First-principles data

GGA-PBEsol gives the P21/c monoclinic phase of Hf0.5Zr0.5O2 with Al dopants on 9.38% of cation sites and V co-dopants on 9.38% (σ = 0, single SQS configuration, Hf13Zr13Al3V3O64) (remark: not checked against measurements) an energy referenced to the polar Pca21 structure of -55.7 meV per formula unit.